Formula & Space group & Theory & Volume [Å3/atom] \\
\hline
RbK2Au3As2 & R-3m & r²SCAN+rVV10 & 27.3 \\